We ran an independent-particle absorption spectrum (r2SCAN+rVV10, shifted to HSE06's gap) on SnSb2Te4 [R-3m] and found that its theoretical maximum solar cell efficiency for a film 100 nm thick is 10.7 %, its Δn(589 nm) is 0.275, its n at 589 nm is 4.32 and its calculated absorption onset relative to the band gap is 0.16 eV.

We ran an independent-particle absorption spectrum (r2SCAN+rVV10, shifted to HSE06's gap) on the sodium barium phosphide NaBaP [P4/nmm] and found that its theoretical maximum solar cell efficiency for a film 100 nm thick is 18.4 %, its Δn(589 nm) is 0.289, its n at 589 nm is 2.94 and its calculated absorption onset relative to the band gap is 0.11 eV.